Simulation summary

Ge2 O3 Rb2 (space group I2$_1$3, No. 199) by r2SCAN shifted to the HSE06 gap → long-wavelength limit of the optical refractive index n$_∞$ 1.96, ε$_{inf}$ 3.85, refractive index n (λ = 589 nm) 2.08, direct absorption edge (α = 1 μm⁻¹) 2.58 eV, computed onset–gap separation (E$_{onset}$ − E$_{gap}$) 0.03 eV, direct absorption edge (α = 10 μm⁻¹) 3.45 eV
Cs2 F5 Ti1 (space group Pmmm, No. 47) by r2SCAN+U shifted to the HSE06 gap → long-wavelength limit of the optical refractive index n$_∞$ 1.47, ε$_{inf}$ 2.15, refractive index n (λ = 589 nm) 1.48, long-wavelength birefringence 0.016, birefringence value (Δn) at λ = 589 nm 0.016, Abbe number (ν$_d$) 72
Ba2 Ga1 La1 Te5 (space group P-1, No. 2) by r2SCAN+rVV10 shifted to the HSE06 gap → long-wavelength limit of the optical refractive index n$_∞$ 2.68, ε$_{inf}$ 7.20, refractive index n (λ = 589 nm) 3.07, long-wavelength birefringence 0.049, birefringence value (Δn) at λ = 589 nm 0.099, direct absorption edge (α = 1 μm⁻¹) 2.30 eV
Cs1 O6 Se2 Y1 (space group Pa-3, No. 205) by r2SCAN shifted to the HSE06 gap → long-wavelength limit of the optical refractive index n$_∞$ 1.80, ε$_{inf}$ 3.25, refractive index n (λ = 589 nm) 1.83, Abbe number (ν$_d$) 40, direct absorption edge (α = 1 μm⁻¹) 5.64 eV, computed onset–gap separation (E$_{onset}$ − E$_{gap}$) 0.07 eV
Ac1 N3 W1 (space group R3c, No. 161) by r2SCAN shifted to the HSE06 gap → long-wavelength limit of the optical refractive index n$_∞$ 3.12, ε$_{inf}$ 9.75, refractive index n (λ = 589 nm) 3.51, long-wavelength birefringence 0.332, birefringence value (Δn) at λ = 589 nm 0.457, direct absorption edge (α = 1 μm⁻¹) 2.62 eV
MnThSe3 (space group Cmcm) by r2SCAN shifted to the HSE06 gap → long-wavelength limit of the optical refractive index n$_∞$ 2.93, ε$_{inf}$ 8.56, refractive index n (λ = 589 nm) 3.32, long-wavelength birefringence 0.086, birefringence value (Δn) at λ = 589 nm 0.057, direct absorption edge (α = 1 μm⁻¹) 2.18 eV
CsRb3Cr2O8 (space group P-3m1) by r2SCAN shifted to the HSE06 gap → long-wavelength limit of the optical refractive index n$_∞$ 1.77, ε$_{inf}$ 3.12, refractive index n (λ = 589 nm) 1.82, long-wavelength birefringence 0.021, birefringence value (Δn) at λ = 589 nm 0.024, Abbe number (ν$_d$) 22
K2 Na1 Sb1 Se4 (space group I-42m, No. 121) by r2SCAN+rVV10 shifted to the HSE06 gap → long-wavelength limit of the optical refractive index n$_∞$ 2.26, ε$_{inf}$ 5.11, refractive index n (λ = 589 nm) 2.45, long-wavelength birefringence 0.072, birefringence value (Δn) at λ = 589 nm 0.104, direct absorption edge (α = 1 μm⁻¹) 2.83 eV
B2 Be1 H8 (space group C2/c, No. 15) by r2SCAN+rVV10 shifted to the HSE06 gap → long-wavelength limit of the optical refractive index n$_∞$ 1.63, ε$_{inf}$ 2.67, refractive index n (λ = 589 nm) 1.65, long-wavelength birefringence 0.089, birefringence value (Δn) at λ = 589 nm 0.095, Abbe number (ν$_d$) 49
Al1 Fr2 H6 Tl1 (space group Fm-3m, No. 225) by r2SCAN shifted to the HSE06 gap + SOC → long-wavelength limit of the optical refractive index n$_∞$ 2.35, ε$_{inf}$ 5.50, refractive index n (λ = 589 nm) 2.86, direct absorption edge (α = 1 μm⁻¹) 2.11 eV, computed onset–gap separation (E$_{onset}$ − E$_{gap}$) 0.48 eV, direct absorption edge (α = 10 μm⁻¹) 2.34 eV
As2 Ba1 Mg1 Sr1 (space group Cmc2$_1$, No. 36) by r2SCAN+rVV10 shifted to the HSE06 gap → long-wavelength limit of the optical refractive index n$_∞$ 2.83, ε$_{inf}$ 8.02, refractive index n (λ = 589 nm) 3.50, long-wavelength birefringence 0.056, birefringence value (Δn) at λ = 589 nm 0.252, direct absorption edge (α = 1 μm⁻¹) 1.81 eV
F1 Ga1 Mo1 O4 (space group P4/nmm, No. 129) by r2SCAN shifted to the HSE06 gap → long-wavelength limit of the optical refractive index n$_∞$ 1.94, ε$_{inf}$ 3.75, refractive index n (λ = 589 nm) 1.98, long-wavelength birefringence 0.099, birefringence value (Δn) at λ = 589 nm 0.110, Abbe number (ν$_d$) 30
C3 K1 N5 O4 (space group P2$_1$/c, No. 14) by r2SCAN shifted to the HSE06 gap → long-wavelength limit of the optical refractive index n$_∞$ 1.96, ε$_{inf}$ 3.82, refractive index n (λ = 589 nm) 2.18, long-wavelength birefringence 0.286, birefringence value (Δn) at λ = 589 nm 0.482, direct absorption edge (α = 1 μm⁻¹) 2.61 eV
Li1 Mn1 Ni1 O4 (space group Imma, No. 74) by r2SCAN+U shifted to the HSE06 gap → long-wavelength limit of the optical refractive index n$_∞$ 2.38, ε$_{inf}$ 5.65, refractive index n (λ = 589 nm) 2.61, long-wavelength birefringence 0.183, birefringence value (Δn) at λ = 589 nm 0.132, direct absorption edge (α = 1 μm⁻¹) 2.41 eV
Cs2 Eu1 O12 P4 (space group I-4, No. 82) by r2SCAN shifted to the HSE06 gap → long-wavelength limit of the optical refractive index n$_∞$ 1.56, ε$_{inf}$ 2.42, refractive index n (λ = 589 nm) 1.57, long-wavelength birefringence 0.014, birefringence value (Δn) at λ = 589 nm 0.014, Abbe number (ν$_d$) 62
Hf1 S2 (space group Fd-3m, No. 227) by r2SCAN shifted to the HSE06 gap → long-wavelength limit of the optical refractive index n$_∞$ 2.75, ε$_{inf}$ 7.55, refractive index n (λ = 589 nm) 3.11, direct absorption edge (α = 1 μm⁻¹) 1.67 eV, computed onset–gap separation (E$_{onset}$ − E$_{gap}$) 0.24 eV, direct absorption edge (α = 10 μm⁻¹) 2.69 eV; vs observed: Hf1 S2 (P-3m1): refractive index = 2.49, electronic permittivity = 6.2 (in the basal plane, infrared reflectivity)